Computed values

the reaction CH3CH2CH2CH3* → CH3CH2CH2CH2* + H* on Co(0001) | harmonic transition-state theory on r²SCAN+rVV10//rev-vdW-DF2 (remark: the same calculation in rev-vdW-DF2 missed its lab check on barriers) | log10 of the forward rate constant in s⁻¹ at 200 °C 3.5 | log10 of the forward rate constant in s⁻¹ at 300 °C 5.0 | log10 of the forward rate constant in s⁻¹ at 400 °C 6.1 | lg(k_rev/s⁻¹) at 300 °C, site-normalised, unit coverages 3.2 | common logarithm of the reaction probability per molecule striking the surface from the gas at 300 °C -5.9
the reaction Si3H8* + Cl* → SiH3SiH2SiH2* + HCl* on Si-terminated NbSi2(10-12) | harmonic transition-state theory on optB88-vdW//rev-vdW-DF2 (remark: the same calculation in rev-vdW-DF2 missed its lab check on barriers; a lower path, on which other bonds change too, may exist) | log10 of the site-normalized forward rate constant in s⁻¹ at unit coverages, 200 °C -3.7 | log10 of the site-normalized forward rate constant in s⁻¹ at unit coverages, 300 °C -0.4 | log10 of the site-normalized forward rate constant in s⁻¹ at unit coverages, 400 °C 1.8 | lg(k_rev/s⁻¹) at 300 °C, site-normalised, unit coverages 4.5
*CH₃N(CH₃)CH₂CH₂NCH₃ → *CH₃NCH₂CHN(CH₃)CH₃ + *H on the Ni/Si-terminated NiSi(111) facet | harmonic transition-state theory on rev-vdW-DF2 (remark: this method missed its lab check on barriers) | log10 of the forward rate constant in s⁻¹ at 200 °C 0.6 | log10 of the forward rate constant in s⁻¹ at 300 °C 2.7 | log10 of the forward rate constant in s⁻¹ at 400 °C 4.2 | lg(k_rev/s⁻¹) at 300 °C, site-normalised, unit coverages -1.6
reaction CH₂CC* + O* → CHCC* + OH* on the Ni(111) surface | harmonic transition-state theory on RPBE//rev-vdW-DF2 | log10 of the site-normalized forward rate constant in s⁻¹ at unit coverages, 200 °C -0.3 | log10 of the site-normalized forward rate constant in s⁻¹ at unit coverages, 300 °C 2.1 | log10 of the site-normalized forward rate constant in s⁻¹ at unit coverages, 400 °C 3.7 | lg(k_rev/s⁻¹) at 300 °C, site-normalised, unit coverages 6.2
SiFN(CH₃)₂(ads) → N(CH₃)₂(ads) + SiF(ads) on C54-phase TiSi₂(111) with Si termination | harmonic transition-state theory on rev-vdW-DF2 (remark: this method missed its lab check on barriers) | log10 of the forward rate constant in s⁻¹ at 200 °C 7.3 | log10 of the forward rate constant in s⁻¹ at 300 °C 8.2 | log10 of the forward rate constant in s⁻¹ at 400 °C 8.9
surface reaction Al(CH₃)F_ads → Al(CH₃)_ads + F_ads on single-crystal Ru(0001) | harmonic transition-state theory on RPBE//rev-vdW-DF2 | log10 of the forward rate constant in s⁻¹ at 200 °C 3.5 | log10 of the forward rate constant in s⁻¹ at 300 °C 5.2 | log10 of the forward rate constant in s⁻¹ at 400 °C 6.4 | lg(k_rev/s⁻¹) at 300 °C, site-normalised, unit coverages 11.8
breakdown of CH₂CH already adsorbed on Al/Ni-terminated NiAl(110) into CH₂* and CH* | harmonic transition-state theory on r²SCAN+rVV10//rev-vdW-DF2 (remark: the same calculation in rev-vdW-DF2 missed its lab check on barriers) | log10 of the forward rate constant in s⁻¹ at 200 °C 1.1 | log10 of the forward rate constant in s⁻¹ at 300 °C 3.2 | log10 of the forward rate constant in s⁻¹ at 400 °C 4.7 | lg(k_rev/s⁻¹) at 300 °C, site-normalised, unit coverages 6.3
the reaction CH3C(CH2)(CH3)NH2* + O* → CH3C(CH)(CH3)NH2* + OH* on Mo(110) | harmonic transition-state theory on optB88-vdW//rev-vdW-DF2 (remark: the same calculation in rev-vdW-DF2 missed its lab check on barriers) | log10 of the site-normalized forward rate constant in s⁻¹ at unit coverages, 200 °C -1.2 | log10 of the site-normalized forward rate constant in s⁻¹ at unit coverages, 300 °C 1.3 | log10 of the site-normalized forward rate constant in s⁻¹ at unit coverages, 400 °C 3.0 | lg(k_rev/s⁻¹) at 300 °C, site-normalised, unit coverages 5.7
AlHCl₂(ads) → AlCl₂(ads) + H(ads) on Al-terminated Al₃Ti(110) | harmonic transition-state theory on optB88-vdW//rev-vdW-DF2 (remark: the same calculation in rev-vdW-DF2 missed its lab check on barriers) | log10 of the forward rate constant in s⁻¹ at 200 °C 9.6 | log10 of the forward rate constant in s⁻¹ at 300 °C 10.3 | log10 of the forward rate constant in s⁻¹ at 400 °C 10.8 | lg(k_rev/s⁻¹) at 300 °C, site-normalised, unit coverages 10.3 | common logarithm of the reaction probability per molecule striking the surface from the gas at 300 °C 0.0
surface reaction HN(CH₃)₂_ads → N(CH₃)₂_ads + H_ads on single-crystal W(110) | harmonic transition-state theory on r²SCAN+rVV10//rev-vdW-DF2 (remark: the same calculation in rev-vdW-DF2 missed its lab check on barriers) | log10 of the forward rate constant in s⁻¹ at 200 °C 6.6 | log10 of the forward rate constant in s⁻¹ at 300 °C 7.8 | log10 of the forward rate constant in s⁻¹ at 400 °C 8.7 | lg(k_rev/s⁻¹) at 300 °C, site-normalised, unit coverages -1.0 | common logarithm of the reaction probability per molecule striking the surface from the gas at 300 °C 0.0
reaction Al(iPr-amd)Cl2* → Al(iPr-amd)Cl* + Cl* on Al/Co-terminated CoAl(110), iPr-amd: N,N'-diisopropylacetamidinate | harmonic transition-state theory on r²SCAN+rVV10//rev-vdW-DF2 (remark: the same calculation in rev-vdW-DF2 missed its lab check on barriers; the program warned about an electronic state; the slab's lower magnetic state isn't used) | log10 of the forward rate constant in s⁻¹ at 200 °C 10.0 | log10 of the forward rate constant in s⁻¹ at 300 °C 10.5 | log10 of the forward rate constant in s⁻¹ at 400 °C 10.9 | lg(k_rev/s⁻¹) at 300 °C, site-normalised, unit coverages 2.9
the reaction CH2CNCH* → CHCNCH* + H* on Ir(111) | harmonic transition-state theory on r²SCAN+rVV10//rev-vdW-DF2 (remark: the same calculation in rev-vdW-DF2 missed its lab check on barriers) | log10 of the forward rate constant in s⁻¹ at 200 °C 10.7 | log10 of the forward rate constant in s⁻¹ at 300 °C 11.1 | log10 of the forward rate constant in s⁻¹ at 400 °C 11.4 | lg(k_rev/s⁻¹) at 300 °C, site-normalised, unit coverages 7.2
the reaction SiClOC(CH3)(CHC(CH3)(O))* → acac* + SiCl* on Si-terminated PtSi(011) (axes b < a < c), acac: acetylacetonate | harmonic transition-state theory on optB88-vdW//rev-vdW-DF2 (remark: the same calculation in rev-vdW-DF2 missed its lab check on barriers; the barrier may be too low, as DFT didn't follow the whole path) | log10 of the forward rate constant in s⁻¹ at 200 °C -2.7 | log10 of the forward rate constant in s⁻¹ at 300 °C 0.4 | log10 of the forward rate constant in s⁻¹ at 400 °C 2.6 | lg(k_rev/s⁻¹) at 300 °C, site-normalised, unit coverages 4.6
CH₃NH₂* dissociation to CH₂NH₂* + H* on Si-terminated IrSi(011) (cell axes ordered b < a < c) | harmonic transition-state theory on rev-vdW-DF2 (remark: this method missed its lab check on barriers) | log10 of the forward rate constant in s⁻¹ at 200 °C -3.0 | log10 of the forward rate constant in s⁻¹ at 300 °C -0.4 | log10 of the forward rate constant in s⁻¹ at 400 °C 1.4 | lg(k_rev/s⁻¹) at 300 °C, site-normalised, unit coverages 3.1 | common logarithm of the reaction probability per molecule striking the surface from the gas at 300 °C -4.1
dissociation of SiIN(C(CH₃)(NCH₃))(CH₃)* into SiN(C(CH₃)(NCH₃))(CH₃)* and I* on Co/Si-terminated CoSi(100) | harmonic transition-state theory on rev-vdW-DF2 (remark: this method missed its lab check on barriers; an adsorbate has partly split; close to its periodic image, so may depend on the cell's size) | log10 of the forward rate constant in s⁻¹ at 200 °C 11.2 | log10 of the forward rate constant in s⁻¹ at 300 °C 11.5 | log10 of the forward rate constant in s⁻¹ at 400 °C 11.8
the reaction Al(C2H5)3* + IrCl(CO)3* → Al(C2H5)3Cl* + Ir(CO)3* on Al/Ir-terminated IrAl(110) | harmonic transition-state theory on rev-vdW-DF2 (remark: this method missed its lab check on barriers; a bond is so stretched that an adsorbate may be little more than its pieces; the barrier may be far too high, as the path may not begin at the reactant's lowest pose; no saddle was found on the path) | log10 of the site-normalized forward rate constant in s⁻¹ at unit coverages, 200 °C 7.1 | log10 of the site-normalized forward rate constant in s⁻¹ at unit coverages, 300 °C 8.1 | log10 of the site-normalized forward rate constant in s⁻¹ at unit coverages, 400 °C 8.8 | lg(k_rev/s⁻¹) at 300 °C, site-normalised, unit coverages 5.8
Ru–H bond cleavage in adsorbed RuH, leaving Ru* and H*, on RuAl(100) with Al termination | harmonic transition-state theory on optB88-vdW//rev-vdW-DF2 (remark: the same calculation in rev-vdW-DF2 missed its lab check on barriers) | log10 of the forward rate constant in s⁻¹ at 200 °C 5.0 | log10 of the forward rate constant in s⁻¹ at 300 °C 6.3 | log10 of the forward rate constant in s⁻¹ at 400 °C 7.3 | lg(k_rev/s⁻¹) at 300 °C, site-normalised, unit coverages 8.0
the reaction CH2OH* → CHOH* + H* on Pt(111) | harmonic transition-state theory on rev-vdW-DF2 (remark: this method missed its lab check on barriers) | log10 of the forward rate constant in s⁻¹ at 200 °C 8.2 | log10 of the forward rate constant in s⁻¹ at 300 °C 9.0 | log10 of the forward rate constant in s⁻¹ at 400 °C 9.5 | lg(k_rev/s⁻¹) at 300 °C, site-normalised, unit coverages 6.1
the reaction MoO2(NH2)Br2* → MoO2(NH2)Br* + Br* on Mo/N-terminated β-Mo2N(001) | harmonic transition-state theory on optB88-vdW//rev-vdW-DF2 (remark: the same calculation in rev-vdW-DF2 missed its lab check on barriers) | log10 of the forward rate constant in s⁻¹ at 200 °C 11.8 | log10 of the forward rate constant in s⁻¹ at 300 °C 11.9 | log10 of the forward rate constant in s⁻¹ at 400 °C 12.0 | lg(k_rev/s⁻¹) at 300 °C, site-normalised, unit coverages 0.4
Ti(CH₃)Cl₂* + AlH₃Cl* ⟶ TiH(CH₃)Cl₂* + AlH₂Cl* step at the Al-terminated γ-TiAl (110) slab | harmonic transition-state theory on rev-vdW-DF2 (remark: this method missed its lab check on barriers; a bond is so stretched that an adsorbate may be little more than its pieces; no saddle, as the path falls straight to the products) | log10 of the site-normalized forward rate constant in s⁻¹ at unit coverages, 200 °C 12.6 | log10 of the site-normalized forward rate constant in s⁻¹ at unit coverages, 300 °C 12.6 | log10 of the site-normalized forward rate constant in s⁻¹ at unit coverages, 400 °C 12.6 | lg(k_rev/s⁻¹) at 300 °C, site-normalised, unit coverages 10.7
C₂H₄* → CH₂CH* + H* on Rh(111) already carrying 4.0 × 10¹⁴ C adatoms/cm², surface cell area 1.01 nm² | harmonic transition-state theory on RPBE//rev-vdW-DF2 | log10 of the forward rate constant in s⁻¹ at 200 °C 5.2 | log10 of the forward rate constant in s⁻¹ at 300 °C 6.4 | log10 of the forward rate constant in s⁻¹ at 400 °C 7.3 | lg(k_rev/s⁻¹) at 300 °C, site-normalised, unit coverages 9.3
the reaction CH* → C* + H* on N-terminated ε-TaN(10-11) | harmonic transition-state theory on RPBE//rev-vdW-DF2 | log10 of the forward rate constant in s⁻¹ at 200 °C -6.7 | log10 of the forward rate constant in s⁻¹ at 300 °C -3.2 | log10 of the forward rate constant in s⁻¹ at 400 °C -0.8 | lg(k_rev/s⁻¹) at 300 °C, site-normalised, unit coverages 1.9
*HCN → *CN + *H on theta-CuAl₂(001) (Al-terminated) | harmonic transition-state theory on rev-vdW-DF2 (remark: this method missed its lab check on barriers; the surface itself rearranges) | log10 of the forward rate constant in s⁻¹ at 200 °C 4.3 | log10 of the forward rate constant in s⁻¹ at 300 °C 6.0 | log10 of the forward rate constant in s⁻¹ at 400 °C 7.2 | lg(k_rev/s⁻¹) at 300 °C, site-normalised, unit coverages 8.6 | common logarithm of the reaction probability per molecule striking the surface from the gas at 300 °C 0.0
SiCl₂CH₃* → SiClCH₃* + Cl* on the Si-terminated (101̄1) surface of hexagonal MoSi₂ | harmonic transition-state theory on r²SCAN+rVV10//rev-vdW-DF2 (remark: the same calculation in rev-vdW-DF2 missed its lab check on barriers) | log10 of the forward rate constant in s⁻¹ at 200 °C 9.4 | log10 of the forward rate constant in s⁻¹ at 300 °C 9.9 | log10 of the forward rate constant in s⁻¹ at 400 °C 10.2 | lg(k_rev/s⁻¹) at 300 °C, site-normalised, unit coverages 3.4
reaction SiH* → H* + Si* on Si-terminated Mo₃Si(110) | harmonic transition-state theory on RPBE//rev-vdW-DF2 | log10 of the forward rate constant in s⁻¹ at 200 °C 9.5 | log10 of the forward rate constant in s⁻¹ at 300 °C 10.1 | log10 of the forward rate constant in s⁻¹ at 400 °C 10.5 | lg(k_rev/s⁻¹) at 300 °C, site-normalised, unit coverages 11.4
reaction CH₃NC(CH₃)NCH* + O* → CH₃NC(CH₃)NC* + OH* on the Cu(111) surface | harmonic transition-state theory on optB88-vdW//rev-vdW-DF2 (remark: the same calculation in rev-vdW-DF2 missed its lab check on barriers) | log10 of the site-normalized forward rate constant in s⁻¹ at unit coverages, 200 °C 5.8 | log10 of the site-normalized forward rate constant in s⁻¹ at unit coverages, 300 °C 7.1 | log10 of the site-normalized forward rate constant in s⁻¹ at unit coverages, 400 °C 8.0 | lg(k_rev/s⁻¹) at 300 °C, site-normalised, unit coverages 2.8
SiClI₂(ads) → SiI₂(ads) + Cl(ads) on Si-terminated TaSi₂(101̄2) | harmonic transition-state theory on r²SCAN+rVV10//rev-vdW-DF2 (remark: the same calculation in rev-vdW-DF2 missed its lab check on barriers) | log10 of the forward rate constant in s⁻¹ at 200 °C 8.7 | log10 of the forward rate constant in s⁻¹ at 300 °C 9.4 | log10 of the forward rate constant in s⁻¹ at 400 °C 9.9 | lg(k_rev/s⁻¹) at 300 °C, site-normalised, unit coverages 6.9
reaction Sc(acac)2* → Sc(acac)* + acac* on Al/Sc-terminated Al3Sc(111), acac: acetylacetonate | harmonic transition-state theory on optB88-vdW//rev-vdW-DF2 (remark: the same calculation in rev-vdW-DF2 missed its lab check on barriers; an earlier saddle may be higher) | log10 of the forward rate constant in s⁻¹ at 200 °C 5.5 | log10 of the forward rate constant in s⁻¹ at 300 °C 7.0 | log10 of the forward rate constant in s⁻¹ at 400 °C 8.0 | lg(k_rev/s⁻¹) at 300 °C, site-normalised, unit coverages 11.8
the reaction Zr(N(CH3)2)(Cp)* → Zr(Cp)* + N(CH3)2* on Si-terminated ZrSi2(021) (axes c < a < b) | harmonic transition-state theory on optB88-vdW//rev-vdW-DF2 (remark: the same calculation in rev-vdW-DF2 missed its lab check on barriers) | log10 of the forward rate constant in s⁻¹ at 200 °C 10.1 | log10 of the forward rate constant in s⁻¹ at 300 °C 10.6 | log10 of the forward rate constant in s⁻¹ at 400 °C 11.0 | lg(k_rev/s⁻¹) at 300 °C, site-normalised, unit coverages 4.5
CHC* dissociation into CH* and C* on the Al/Rh-terminated RhAl(110) surface | harmonic transition-state theory on optB88-vdW//rev-vdW-DF2 (remark: the same calculation in rev-vdW-DF2 missed its lab check on barriers) | log10 of the forward rate constant in s⁻¹ at 200 °C -10.2 | log10 of the forward rate constant in s⁻¹ at 300 °C -6.2 | log10 of the forward rate constant in s⁻¹ at 400 °C -3.3 | lg(k_rev/s⁻¹) at 300 °C, site-normalised, unit coverages 6.3
the reaction SiH3F* → SiH3* + F* on Si-terminated NiSi2(111) | harmonic transition-state theory on r²SCAN+rVV10//rev-vdW-DF2 (remark: the same calculation in rev-vdW-DF2 missed its lab check on barriers) | log10 of the forward rate constant in s⁻¹ at 200 °C 2.2 | log10 of the forward rate constant in s⁻¹ at 300 °C 3.9 | log10 of the forward rate constant in s⁻¹ at 400 °C 5.1 | lg(k_rev/s⁻¹) at 300 °C, site-normalised, unit coverages -4.6 | common logarithm of the reaction probability per molecule striking the surface from the gas at 300 °C -9.0
reaction TaCp(CO)4* → TaCp(CO)3* + CO* on Al-terminated Al3Ta(110) | harmonic transition-state theory on r²SCAN+rVV10//rev-vdW-DF2 (remark: the same calculation in rev-vdW-DF2 missed its lab check on barriers) | log10 of the forward rate constant in s⁻¹ at 200 °C 8.7 | log10 of the forward rate constant in s⁻¹ at 300 °C 9.2 | log10 of the forward rate constant in s⁻¹ at 400 °C 9.5 | lg(k_rev/s⁻¹) at 300 °C, site-normalised, unit coverages -0.2 | common logarithm of the reaction probability per molecule striking the surface from the gas at 300 °C -1.4